{"formula": "Ag5CuInSn", "sg": "Pm", "case": "2 + 2 superlattice", "xc": "PET-MAD-S 1.6 (machine-learned potential)", "formation energy [eV/atom]": 0.03}
{"formula": "Y-Mn-Ni-Co compound Y2MnNiCo2", "sg": "Pmma", "case": "(1+1) SL", "xc": "DFT (PBE)", "DOS within ~0.4 eV of EF [states/eV per atom]": 1.056, "spin polarization around the Fermi energy [%]": -15.48, "maximum spin magnetic moment on a single atom [Bohr magnetons]": 2.366}
{"formula": "VW", "sg": "Pm-3m", "case": "1 + 1 superlattice", "xc": "DFT (LDA)", "DOS within ~0.4 eV of EF [states/eV per atom]": 0.785}
{"formula": "titanium aluminum bismuth antimonide Ti4Al2BiSb", "sg": "Pmmm", "case": "(1+1) SL", "xc": "DFT (LDA)", "calculated Eg [eV]": 0.00}
{"formula": "MgCdSi2As2P2", "sg": "C2", "case": "(1+1) SL", "xc": "DFT (PBEsol)", "average electron effective mass [m_e]": 0.45}
{"formula": "CoMn", "sg": "P-6m2", "xc": "DFT (PBEsol)", "DOS within ~0.4 eV of EF [states/eV per atom]": 1.325}
{"formula": "PdPt", "sg": "P4/nmm", "case": "2 + 2 superlattice", "xc": "DFT (PBEsol)", "V/N [Å^3/atom]": 14.7}
{"formula": "SbTaC2", "sg": "P6_3mc", "xc": "r2SCAN+D3(BJ)", "mass per unit volume [g cm⁻³]": 7.356, "avg. NN distance rNN [Å]": 2.096, "unit-cell edge length a [Å]": 3.378, "c [Å]": 14.93, "average distance from Ta to its 4 nearest neighbors [Å]": 2.047}